a shorted capacitor of wurtzite Ga0.67Sc0.33N (0001) between Si-ended CoSi2(111) electrodes, 8 cation planes thick, ordered alloy with zigzag chains of the rarer cation, fluorite-type CoSi2 strained to fit the film, abrupt single-domain model, at the interface that the polarization points toward by r²SCAN+rVV10 (remark: not checked against measurements) => areal number density of film Sc to electrode Co contacts 4.7 per nm², minimum distance between Sc in the film and Co in the electrode 2.76 Å, average Sc(film)–Co(electrode) bond length 3.18 Å, areal number density of film Ga to electrode Co contacts 3.5 per nm², minimum distance between Ga in the film and Co in the electrode 2.80 Å, average Ga(film)–Co(electrode) bond length 2.88 Å